{"formula": "a bilayer of GaSe-type GaInS2 (S-Ga-In-S from the bottom) on SnS2 with its upper layer shifted 1/6 of the cell's long diagonal from AbC CbbC stacking", "case": "sites lettered from the bottom, anions in capitals, strained to a common lattice, AbC AccA is at 1/3", "xc": "r²SCAN+rVV10", "remark": "not checked against measurements", "energy relative to AbC AccA stacking [meV per unit cell]": 46.61, "interlayer gap Δz between the interfacial atomic planes [Å]": 3.494, "ΔV (top vacuum − bottom vacuum) [mV]": -408.3}